DFT results

Calculations on Sc3TiSn2N2 [P3m1] with DFT-r2SCAN yield an E<sub>f</sub> of -1.33 eV atom⁻¹.

With r2SCAN+rVV10, we obtain for FrZr2S4 [P2/m] an E<sub>f</sub> of -1.83 eV atom⁻¹.